First-principles data

When CoLa<sub>2</sub>O<sub>2</sub>Se<sub>2</sub> (P4<sub>2</sub>/nmc, no. 137) is calculated with r²SCAN, the largest atomic moment is 2.26 μB, the magnetisation is 0.00 T and the lead of parallel spins over the best other order is -106 meV per magnetic atom.

We ran GGA-PBE on cubic perovskite caesium manganese chloride and found that its largest atomic moment is 4.32 μB, its magnetisation is 0.00 T and its lead of parallel spins over the best other order is -86 meV per magnetic atom.